First-principles data

PBEsol on HSE06 geometries gives the Zn-vacancy pair (ZnSi–VSi) in diamond cubic Si (charge -1, spin 1/2, about Cs symmetry, nucleus: Si with 3 Si at 2.36 to 2.40 Å and 1 Zn at 2.72 Å, 4.13 Å from the atom with the most spin, mean of 2 alike) (remark: rough, as it's sensitive to the k-mesh; the isotropic part lacks core polarization) a Fermi-contact hyperfine coupling a for silicon-29 of -51.0 MHz and an anisotropic HF interaction constant b for ²⁹Si (defined by A∥ = a + 2b) of -3.72 MHz.